Computed values

## Fe3Co4PtPd4 [Pmm2], under biaxial strain of -1.5% in the (010) plane
DFT-r2SCAN results
D(E) averaged from about 0.4 eV below to about 0.4 eV above EF: 0.586 states/eV per atom
spin polarization ratio near the Fermi energy: -51.44 %
maximum local spin moment: 3.263 μB

## In3Li5O4 [Cm]
DFT-PBEsol results
remark: doubtful
D(E) averaged from about 0.4 eV below to about 0.4 eV above EF: 0.105 states/eV per atom

## Sn4S4Se3Te [P3m1], ε = +2% along [11-20], all other strain components zero
DFT (LDA) results
D(E) averaged from about 0.4 eV below to about 0.4 eV above EF: 0.171 states/eV per atom

## WMoSi2C4 [P3m1], ordered, space group P3m1, 10% unlike pairs
DFT-r2SCAN results
D(E) averaged from about 0.4 eV below to about 0.4 eV above EF: 0.356 states/eV per atom